Computed values

- indium(III) phosphide (InP), H_i, charge state -1: HSE06 (remark: rough, as an atom is too loosely held to be harmonic; rough, as it relaxed to another structure than r2SCAN's; that move may be an artifact of one k-point) radial spring constant between hydrogen and the 5th to 6th closest phosphorus atoms 0.8 eV/Å²